Calculated properties

[DFT (PBEsol)] orthorhombic Ta2HfC (Cmmm): minimum optical phonon frequency ω_min at the Γ point (imaginary modes negative) = 108.3 cm^-1
[TPSS] Ge4H11NO2Te (Pmn21): computed minimum direct band gap = 2.776 eV
[revTPSS] orthorhombic GaAl2LuN4 (Cmmm): formation energy from the elements = -1.01 eV/atom
[DFT (PBEsol)] Cs4HClBr2 (P2/m) (remark: doubtful): hole effective mass (harmonic mean over directions) = 2.834 m_e
[hybrid DFT (HSE06)] cubic CuCo (Pm-3m) (remark: doubtful: it includes the strain energy of another functional's geometry): formation energy from the elements = 0.29 eV/atom
[DFT (r2SCAN)] rhombohedral TaK3SeTe3 (R3m), -0.5% uniaxial strain parallel to [0001]: average volume per atom = 38.1 Å3/atom
[PET-OMat-S (machine-learned potential)] SrNiO3 (P63mc): C44 = 3.78 GPa, Poisson's ratio (Voigt–Reuss–Hill average) = 0.356
[r2SCAN+rVV10] Au5In2 (Cccm): density of states within about 0.4 eV of the Fermi energy = 0.295 states/eV per atom
[hybrid DFT (HSE06)] orthorhombic Au2NiCo3Mn2N (Fmm2), ε_biax = -0.75% in the (001) plane: net magnetization = 1.60 Bohr magnetons per atom
[DFT (r2SCAN)] tetragonal Co5Al4 (I4/mmm): computed Eg = 0.00 eV
[DFT (r2SCAN)] tetragonal Pb2Ru (P4/mmm): theoretical density = 11.94 g/cm^3, average nearest-neighbor distance ⟨dNN⟩ = 2.884 Å, unit-cell edge length a = 3.293 Å, cell parameter along the c axis = 6.612 Å, average of the 5 shortest interatomic distances from the Pb site = 2.949 Å
[OFR2] monoclinic LaSr5N4 (C2/m), (100)-plane biaxial strain: +1%, cell clamped out of plane: computed Eg = 0.00 eV